Calculated properties

Crystal; Case; Method; Remark; ¹⁷⁷Hf isotropic hyperfine parameter a_iso [MHz]; Axial hyperfine constant b of hafnium-177 with A∥ = a + 2b [MHz]
monoclinic HfO₂; Wᵢ, charge +1, spin 1/2, about C1 symmetry, nucleus: Hf with 7 O at 2.07 to 2.31 Å and 1 W at 2.59 Å, 2.59 Å from the atom with the most spin; HSE; "hardly checked against measurements for such a metal; the isotropic part lacks core polarization"; 3.76; 1.22
zircon-type HfSiO₄; N_O–Hᵢ complex, charge -1, spin 1/2, about C1 symmetry, nucleus: Hf with 8 O at 2.18 to 2.31 Å, with the most spin; DD-PBE0 on HSE06 geometries; "hardly checked against measurements for such a metal; this charge is never the stable one; the orbital term is left out, and may be large; the isotropic part lacks core polarization"; -136; -19.6